4H-SiC (P63mc) with Mg on 1.56% of the Si sites (7.6×10²⁰ cm⁻³), periodic array of neutral dopants, site beside 4 C (quasi-cubic), at the undoped r2SCAN lattice, site symmetry 3m, no spin-orbit coupling; r2SCAN meta-GGA (remark: not checked against measurements; another form is close in energy, and other methods may prefer it); doping-induced shift of the lowest level of the split conduction band edge (minority spin): 0.013 eV; spectral weight w of the lowest-lying sublevel of the minority-spin conduction-band edge: 65 %; minority-spin CB edge shift (doped − undoped), second-lowest split level: 0.090 eV; minority-spin spectral weight of the second-lowest CBM sublevel: 32 %
GaAs (F-43m) with B on 3.12% of the Ga sites (6.9×10²⁰ cm⁻³), periodic array of neutral dopants, at the undoped r2SCAN lattice, no spin-orbit coupling; LAK on r2SCAN geometries (remark: not checked against measurements); energy shift on doping of the lowest component of the split conduction band minimum: -0.146 eV; Bloch spectral weight of the lowest-lying level of the split CB edge: 77 %; E(2nd-lowest split CBM level, doped) − E_CBM(undoped): 0.196 eV; spectral weight of the second-lowest CBM-derived level: 21 %